Simulation summary

Calculations on the reaction Sc (adatom) + Ga (top layer) → Sc (top layer) + Ga (adatom) (an adatom's exchange into the top layer) on clean GaN(10-10) (1.32 nm² cell) with RPBE//r2SCAN+rVV10 (remark: not checked against measurements) yield a reaction energy ΔE of -1.61 eV and a reaction energy to the product, at the best site found of -1.68 eV. Calculations on the reaction TaCl5(g) + 4/3 (CH3)2NNH2(g) → TaN(s) + CH3NCH2(g) + 2/3 HCN(g) + 5 HCl(g) with RPBE//rev-vdW-DF2 (remark: this method missed its lab check, putting depositions too far uphill) yield a ΔE$_{rxn}$ (electronic) of 2.81 eV, a ΔG at 200 °C with each gas at 1 bar of -0.64 eV, a ΔG at 300 °C with each gas at 1 bar of -1.23 eV and a ΔG at 400 °C with each gas at 1 bar of -1.82 eV. Calculations on the reaction N-AlMe2* + H → N-AlMe* + CH4 (ligand's removal by a hydrogen atom; following N-H* + AlMe3 → N-AlMe2* + CH4; the grafted Al is bonded to one N and one NH2 of the surface) on AlN(10-10) surface terminated by one NH$_2$ per top-layer Al and one H per top-layer N (A = 0.93 nm² per surface cell) with r2SCAN+rVV10 yield a ZPE correction to the activation barrier, relative to the adsorbed state of -0.01 eV, a ZPE correction to the transition state energy, referenced to the separated reactants of 0.08 eV, a zero-point vibrational energy (ZPVE) correction to the adsorption energy of the reactant before it reacts of 0.09 eV and a difference in zero-point energy between the separated products and the separated reactants (products minus reactants) of 0.22 eV. Calculations on the P-C pair (P$_\text{Si}$–C$_\text{Si}$) in α-quartz silica (P3$_2$21, #154) (in the q = +1 charge state) with DFT (r2SCAN) yield a Bader atomic charge at a single Si site (distance to defect centre: 3.2 Å) of 3.23 e, a Bader atomic charge at a single Si site (distance to defect centre: 3.5 Å) of 3.24 e, a Bader atomic charge at a single Si site (distance to defect centre: 3.6 Å) of 3.23 e, a Bader atomic charge at a single Si site (distance to defect centre: 3.9 Å) of 3.23 e, a Bader atomic charge at a single Si site (distance to defect centre: 4.0 Å) of 3.23 e and a Bader atomic charge at a single Si site (distance to defect centre: 4.7 Å) of 3.23 e. With hybrid DFT (HSE06), we obtain for interstitial P in zinc-blende SiGe (F-43m) (an ordered alloy, in the lowest form on its migration path) (remark: a rival form or path lies close; not checked against measurements) a relaxation volume in charge state +1 with the Fermi level at the valence band maximum of 22.1 Å³ and a relaxation volume of the defect with charge +1, electron chemical potential at the CBM of 19.3 Å³. With RPBE on r2SCAN+rVV10 geometries, we obtain for a short-circuited Mo(110)/Hf$_{0.5}$Zr$_{0.5}$O$_2$(001)/Mo(110) capacitor with a polar Pca2_1 film (8 cation planes thick, ordered alloy, bcc Mo strained to fit the film, abrupt single-domain model, polarization counted from cubic fluorite, with 1/2 O added and 1/2 H added for each outermost cation at its top interface, polarized toward the top interface) (remark: not checked against measurements; includes any change in the interface's reconstruction) an energy change from the stoichiometric interface (relative to O2 and H2 at 0 K, uncorrected) of -3.55 eV per OH added. With scalar-relativistic Hartree-Fock, we obtain for a single gas-phase pair of neutral Fe and Lu atoms (lowest state found, E(AB) − E(A) − E(B)) (remark: not checked against measurements) an interatomic potential at 0.3 Å of 10124.7 eV, an interatomic potential at 0.35 Å of 6713.2 eV, an interatomic potential at 0.4 Å of 4529.8 eV, an interatomic potential at 0.45 Å of 3132.7 eV, an interatomic potential at 0.5 Å of 2227.6 eV and an interatomic potential at 0.6 Å of 1195.2 eV. Calculations on the transfer of one hydrogen atom from SiHN(C(CH$_3$)(NCH$_3$))(CH$_3$)* to the Si-terminated (011) face of RhSi (MnP structure, b < a < c) to leave SiN(C(CH$_3$)(NCH$_3$))(CH$_3$)* with harmonic transition-state theory on rev-vdW-DF2 (remark: this method missed its lab check on barriers) yield a log10 of the rate constant of the forward reaction in s⁻¹ at 200 °C of 10.0, a log10 of the rate constant of the forward reaction in s⁻¹ at 300 °C of 10.6, a log10 of the rate constant of the forward reaction in s⁻¹ at 400 °C of 11.0 and a log10 of the reverse rate constant in s⁻¹ at 300 °C, per site at unit coverages of 10.1. Calculations on the dissociation of gaseous CFI$_2$⁺ into CI$_2$ and F⁺ with ωB97M-V//ωB97X-D3(BJ) (remark: not checked against measurements) yield a dissociation energy at 0 K of 14.15 eV. With hybrid DFT (HSE06), we obtain for the O-O pair (O$_\text{i}$–O$_\text{i}$) in o-hafnium oxide (Pca2$_1$, #29) (minimum-energy configuration at every charge state) (remark: not checked against measurements) a ΔE^f (q = +2, E$_F$ = E$_v$, hydrostatic, ΔV/V$_0$ = -1.5%) of 368 meV, a ΔE^f (q = +2, E$_F$ = E$_v$, hydrostatic, ΔV/V$_0$ = +1.5%) of -367 meV, a ΔE$_{form}$ (-2% biaxial strain, (001) plane, q = +2, E$_F$ at VBM) of 599 meV, a ΔE$_{form}$ (+2% biaxial strain, (001) plane, q = +2, E$_F$ at VBM) of -552 meV, a ΔE^f (q = +2, E$_F$ = E$_v$, σ ∥ [100], ε = -1%) of 133 meV and a ΔE^f (q = +2, E$_F$ = E$_v$, σ ∥ [100], ε = +1%) of -126 meV. Calculations on an interstitial In atom in CoSi$_2$ (cobalt disilicide) (Fm-3m, #225) with LAK + defect scattering theory (remark: not checked against measurements; may not be converged with the cell's size) yield a dilute-limit defect resistivity per at.% of 9.03 μΩ cm per at.%. Calculations on beta1-Cu$_3$Al ((111) surface orientation, in-plane transport direction orthogonal to [10-1], no grain boundaries, purely diffuse surface scattering) with r2SCAN + a Boltzmann size-effect model (remark: not checked against measurements; its bulk resistivity comes from a calculation that missed its lab check; the phonons aren't converged; the lattice has imaginary phonons at 295 K in one or more functionals) yield a square-wire resistivity at 295 K and 5 nm linewidth of 17.8 μΩ cm, a square-wire resistivity at 295 K and 10 nm linewidth of 11.0 μΩ cm and a square-wire resistivity at 295 K and 20 nm linewidth of 7.57 μΩ cm. With r2SCAN on r2SCAN+rVV10 geometries, we obtain for a C atom (bonded to H, N and 2 C; one of 2 alike) of intact adsorbed SiH3(NiPr2) on bare RuAl(110) (coverage 1.00 per nm²) (remark: at best metastable, as a reacted form is lower) an initial-state Bader charge of C (no core hole) of 0.43 e, a net Bader charge of the core-ionized carbon atom, core-hole charge included of -0.68 e, an adsorbate Bader electron gain in the core-hole state (overstates charge transfer) of 0.38 and an initial-state C 1s CLS range over like atoms (max − min) of 0.32 eV. With HSE06 on r2SCAN geometries, we obtain for an O atom (bonded to 3 Ga; 2.94 Å from the defect) at an O vacancy (charge 0; the missing O was bonded to 3 Ga; nearest metals Ga at 1.5 Å, Ga at 1.7 Å, Ga at 2.2 Å, Ga at 3.3 Å and Ga at 3.5 Å) in a-Ga$_2$O$_3$ (remark: such values missed their lab check; a learned potential made the glass) a ¹⁷O QCC (C_Q) of 5.28 MHz. With RPBE//rev-vdW-DF2, we obtain for EtCpH adsorbed on Ru/Si-terminated CsCl-type RuSi(110) (EtCpH: 1-ethylcyclopentadiene) (remark: the same calculation in rev-vdW-DF2 missed its lab check) a ΔE$_{ads}$ (negative for stable adsorption) of 0.24 eV and an E$_f$ (vs. CH$_4$(g), H$_2$(g)) of 8.18 eV. With r2SCAN+rVV10, we obtain for the etch step (*Si)2(*SiF)SiF + HF(g) → (*Si)(*SiF)SiF2 + *SiH (HF breaking the Si-Si back bond) on dimer-reconstructed Si(100)-(2×1) surface with each dimer atom capped by one F (surface area of 1.18 nm² per cell) a ZPE correction to the activation energy from the adsorbed state of -0.09 eV, a ZPE correction to the transition-state energy (vs. separated reactants) of -0.04 eV, a ΔZPE_ads (before reaction) of 0.06 eV and a reaction ZPE change, ΔZPE_rxn (product minus separated reactants) of 0.02 eV. With ωB97X-D3(BJ), we obtain for the saddle point for the gas-phase TaBr$_5$ + N$_2$H$_4$ → Ta(NH$_2$NH)Br$_4$ + HBr protonolysis reaction (spin multiplicity 1, reaction step 2/2) a magnitude of the imaginary wavenumber of 424 1/cm and a sum of Hirshfeld charges on the atoms of the first reactant of -0.26 e. With transition-state theory on rev-vdW-DF2//r2SCAN+rVV10, we obtain for the reaction O-H* + HfCp2Cl2 → O-Hf(C5H5)Cl2* + CpH (HfCp2Cl2 = dichlorobis(cyclopentadienyl)hafnium) on O-terminated TiN(111) with 1 ML O on the sites of the next N layer and H on 1/3 of the O atoms (0.93 nm² supercell, gas pressure 10 Pa) (remark: this method missed its lab check on sticking probabilities; a structure isn't fully relaxed; the path was followed in a higher electronic state; with estimated vibrations) a common logarithm of the net per-site reaction rate in s⁻¹ at 150 °C, competition from other reactions ignored of -12.0, a common logarithm of the net per-site reaction rate in s⁻¹ at 250 °C, competition from other reactions ignored of -10.3, a common logarithm of the net per-site reaction rate in s⁻¹ at 350 °C, competition from other reactions ignored of -9.1 and a common logarithm of the net per-site reaction rate in s⁻¹ at 450 °C, competition from other reactions ignored of -8.2. With r2SCAN-D4//PBE0-D3(BJ), we obtain for the gas-phase reaction GaCpMe2 → GaMe2 + Cp (remark: not checked against measurements) a BDE at 298 K of 278.2 kJ/mol. With DFT (r2SCAN), we obtain for the Cl_O defect in a-In-Ga-Zn-O with a cation ratio of In:Ga:Zn = 2:1:2 (charge -1, as a chloride ion, with two electrons trapped near it, with Cl bonded to Zn at 2.35 Å, In at 2.65 Å, In at 2.97 Å) (remark: a learned potential made the glass; in a larger cell the conduction band may take its electrons) a highest harmonic wavenumber of the defect with the host atoms frozen of 241 1/cm and an atoms-in-molecules (AIM) charge on that chlorine atom of -0.69 e. Calculations on Ta on the Mg site in sellaite (magnesium fluoride) with DFT (r2SCAN) (remark: the spin is unsure) yield an on-site magnetic moment of Ta in the 0 charge state, integrated over the PAW sphere of 2.11 μB. Calculations on an In atom (bonded to 5 O; 3.23 Å from the defect) at interstitial H (charge +1; as a hydroxyl; nearest metals Zn at 2.4 Å, Zn at 2.6 Å, Zn at 2.6 Å, In at 2.7 Å and Zn at 2.8 Å) in a-InZnO (In:Zn = 1:2) with HSE06 on r2SCAN geometries (remark: such values missed their lab check, which had only other elements; a learned potential made the glass) yield a QCC C_Q for In-115 of -197 MHz. Calculations on the gas-phase dissociative ionization e⁻ + Al(OiPr) → Al + OiPr⁺ (rearranged) + 2 e⁻ with PBE0-D3(BJ)//ωB97X-D3(BJ) (remark: not checked against measurements) yield a thermochemical threshold E$_{th}$(0 K) of 10.52 eV. Calculations on hexagonal ZnO (P63mc) with I substituting for 6.25% of the O atoms (2.6×10²¹ cm⁻³) (neutral dopants in a periodic supercell, undoped r2SCAN lattice parameters, without SOC) with HSE06 on r2SCAN geometries (remark: not checked against measurements) yield an electron–dopant scattering potential (rms matrix element × cell volume) for states 0.60 Å⁻¹ apart and 1.05 eV from the band edge of 140 eV Å³. With DFT (r2SCAN), we obtain for the W grain boundary (bcc, Σ17, symmetric tilt, plane (334), axis [1-10]) (remark: not checked against measurements) an ideal fracture energy referenced to plain, relaxed crystal surfaces of 5.18 J/m^2 and a work of cohesion of the perfect crystal across the grain-boundary planes of 7.79 J/m^2. With transition-state theory on rev-vdW-DF2//r2SCAN+rVV10, we obtain for MoO2Cl2 adsorbed on a full inhibitor layer of methoxytrimethylsilane (bound by SiMe3(OMe) → SiC4H11O* + ½ H2; 2.6 per nm²), less one molecule per cell, on Mo(110) (clean surface) (1.54 nm² supercell, gas pressure 10 Pa) (remark: not checked against measurements; with estimated vibrations) a log₁₀ of the equilibrium fractional surface coverage of the undissociated molecule at 400 °C, reactions excluded of 0.0. Calculations on an extra Al atom in hydrogenated amorphous silicon carbide (SiC:H) with 42% H (charge +3, Fermi level at mid-gap, mean over cells' lowest sites) with PBEsol on r2SCAN geometries (remark: not checked against measurements; the glass is a bond-switching model; charge or spin leaves the guest in some cells) yield a formation energy with μ_Al = E(bulk Al) of 5.17 eV and a solution energy with a gas-phase Al atom as reference of 1.36 eV. Calculations on CNC(CH2)NC(a) → CH2CNC(a) + CN(a) on oxygen-precovered ruthenium (0001) at 9.8 O nm⁻² (1.02 nm² cell) with harmonic transition-state theory on RPBE//rev-vdW-DF2 yield a log10 of the rate constant of the forward reaction in s⁻¹ at 200 °C of -6.3, a log10 of the rate constant of the forward reaction in s⁻¹ at 300 °C of -2.9, a log10 of the rate constant of the forward reaction in s⁻¹ at 400 °C of -0.5 and a log10 of the reverse rate constant in s⁻¹ at 300 °C, per site at unit coverages of 13.1. Calculations on tetragonal (P42/nmc) HfO2 with In on 6.25% of the cation sites and compensating vacancies on 1.56% of the O sites (clamped to the polar phase's (001) plane at -2% biaxial strain, in its own lowest orientation, one quasi-random Hf30In2O63 cell) with r2SCAN+rVV10 (remark: not checked against measurements; the tetragonal cell is distorted, and is tetragonal only on average) yield an ε$_∞$ (mean) of 4.72. With CCSD(T)//ωB97X-D3(BJ), we obtain for the gas-phase dissociative electron attachment e⁻ + AlCl2(OH) → AlCl(OH) + Cl⁻ (remark: not checked against measurements) a thermochemical threshold E$_{th}$(0 K) of 1.51 eV. Calculations on Ta at the coincidence interface of Cu(111) with bcc Ta(110) (Γ = 1/0.78 atoms/nm², 14:10 interface supercell, twisted by 10.2°, Ta lattice strained 3.1% and -2.7%) with RPBE (remark: not checked against measurements; an idealized interface, with no sites tried inside the Ta) yield an impurity segregation energy from substitutional solution in bulk copper, energetically most favourable site (negative if bound) of -0.76 eV. Calculations on a 5-layer stack of WSe2 in AbA CaC AbA BcB CaC stacking (sites lettered from the bottom, anions in capitals) with DFT (LDA) (remark: not checked against measurements) yield a change in average atomic-site electrostatic potential from layer 1 to layer 2 (numbered from the bottom up) of 76.0 mV, a change in average atomic-site electrostatic potential from layer 2 to layer 3 (numbered from the bottom up) of -63.7 mV, a change in average atomic-site electrostatic potential from layer 3 to layer 4 (numbered from the bottom up) of -65.5 mV and a change in average atomic-site electrostatic potential from layer 4 to layer 5 (numbered from the bottom up) of -78.1 mV.